Calculated properties

We ran DFT-r2SCAN on Ca₄TiGe₃O₁₂ (R-3) and found that its net magnetization is 0.00 Bohr magnetons per atom.
When LaPt₃Be₂ (Imm2) is calculated with DFT-r2SCAN, the net magnetization is 0.00 Bohr magnetons per atom.
We ran r2SCAN+rVV10 on RbClO₄ (P6₃mc) and found that its net magnetization is 0.00 Bohr magnetons per atom.
We ran DFT-r2SCAN on ordered Ge₀.₇₅Si₀.₂₅O₂ (C2/m) and found that its net magnetization is 0.00 Bohr magnetons per atom.